O vacancy with added N near the amorphous Al2O3/amorphous InGaZn4O7 interface, depth in a-Al2O3 = 0.4 Å, relative to interface 2 by r²SCAN (remark: one site in one model; shallow levels aren't counted) → lowest-formation-energy charge state with the Fermi level at the valence band edge of amorphous InGaZn4O7 1 e, q at E_F = E_CBM of amorphous InGaZn4O7 -1 e